Calculated properties

Ca5As4 [Cmce] (for T = 300 K) was studied in r2SCAN+rVV10, where its lattice thermal conductivity equals 1.9 W/(m K), its isotopically pure lattice thermal conductivity equals 1.9 W/(m K), its lattice thermal conductivity in 100 nm grains equals 1.5 W/(m K), its lattice thermal diffusivity equals 1.2 mm²/s, its isochoric heat capacity equals 1.58 MJ/(m³ K) and its heat capacity weighted anharmonic linewidth percent of frequency equals 2.2.
SnGe2O4 [P42/mbc] (for T = 600 K) was studied in r²SCAN, where its lattice thermal conductivity (a) equals 3.6 W/(m K), its lattice thermal conductivity (b) equals 3.6 W/(m K) and its lattice thermal conductivity (c) equals 5.6 W/(m K).
2H-copper aluminum dioxide [P63/mmc] (for T = 300 K) was studied in r²SCAN, where its lattice thermal conductivity (a) equals 56 W/(m K), its lattice thermal conductivity (b) equals 56 W/(m K) and its lattice thermal conductivity (c) equals 81 W/(m K). In the lab, CuAlO2 (delafossite, R-3m) shows a thermal conductivity of 3.5 W/(m K) (298 K, bulk material).
Within r²SCAN, Sr2Zn2Sb2O [P63/mmc] (for T = 300 K) is found to have a lattice thermal conductivity (a) of 3.9 W/(m K), a lattice thermal conductivity (b) of 3.9 W/(m K) and a lattice thermal conductivity (c) of 2.8 W/(m K).
Within r2SCAN+U, barium cobalt arsenate [R-3] (for T = 300 K) is found to have a lattice thermal conductivity of 3.0 W/(m K), an isotopically pure lattice thermal conductivity of 3.0 W/(m K), a lattice thermal conductivity in 100 nm grains of 2.4 W/(m K), a lattice thermal diffusivity of 1.3 mm²/s, an isochoric heat capacity of 2.38 MJ/(m³ K) and a heat capacity weighted anharmonic linewidth percent of frequency of 2.5.
K2CoS2 [Ibam] (for T = 300 K) was studied in r2SCAN+rVV10, where its lattice thermal conductivity (a) equals 1.7 W/(m K), its lattice thermal conductivity (b) equals 1.3 W/(m K) and its lattice thermal conductivity (c) equals 2.8 W/(m K).
CuAlF6 [R-3] (for T = 600 K) was studied in r²SCAN, where its lattice thermal conductivity equals 7.5 W/(m K), its isotopically pure lattice thermal conductivity equals 7.5 W/(m K), its lattice thermal conductivity in 100 nm grains equals 6.1 W/(m K), its lattice thermal diffusivity equals 2.1 mm²/s, its isochoric heat capacity equals 3.64 MJ/(m³ K) and its heat capacity weighted anharmonic linewidth percent of frequency equals 3.0.
brownmillerite-type Ca2MnGaO5 [Pnma] (for T = 300 K) was studied in r2SCAN+U, where its lattice thermal conductivity (a) equals 4.1 W/(m K), its lattice thermal conductivity (b) equals 3.3 W/(m K) and its lattice thermal conductivity (c) equals 4.1 W/(m K).
Within r²SCAN, monoclinic digallium trisulfide [Cc] (for T = 600 K) is found to have a lattice thermal conductivity of 3.9 W/(m K), an isotopically pure lattice thermal conductivity of 4.0 W/(m K), a lattice thermal conductivity in 100 nm grains of 2.6 W/(m K), a lattice thermal diffusivity of 2.1 mm²/s, an isochoric heat capacity of 1.84 MJ/(m³ K) and a heat capacity weighted anharmonic linewidth percent of frequency of 2.3.
Within r2SCAN+U, SrNi3(CO3)4 [R32] (at 300 K) is found to have a lattice thermal conductivity (a) of 2.6 W/(m K), a lattice thermal conductivity (b) of 2.6 W/(m K) and a lattice thermal conductivity (c) of 3.0 W/(m K).
Within r²SCAN, EuZrS3 [Pnma] (at 600 K) is found to have a lattice thermal conductivity (a) of 1.2 W/(m K), a lattice thermal conductivity (b) of 1.1 W/(m K) and a lattice thermal conductivity (c) of 1.1 W/(m K).
nickel manganite [Imma] (for T = 300 K) was studied in r2SCAN+U, where its lattice thermal conductivity equals 20 W/(m K), its isotopically pure lattice thermal conductivity equals 20 W/(m K), its lattice thermal conductivity in 100 nm grains equals 10 W/(m K), its lattice thermal diffusivity equals 6.6 mm²/s, its isochoric heat capacity equals 2.99 MJ/(m³ K) and its heat capacity weighted anharmonic linewidth percent of frequency equals 0.93.